{"compound": "tetragonal Al₃Fe₄Mn", "space_group": "P4/mmm, #123", "system": "+2% strain applied along the [001] axis", "method": "HISS", "remark": "doubtful: it relaxed to a cell whose proportions differ from the given one's by over 8%", "electronic DOS in a window of about ±0.2 eV centered on the Fermi energy [states/eV per atom]": 0.204, "spin polarization near the Fermi level [%]": -6.72, "maximum local spin moment [μ_B]": 4.213, "E(ε) − E(0) [meV per atom]": 29.98, "uniaxial stress (tension positive) [GPa]": 9.886}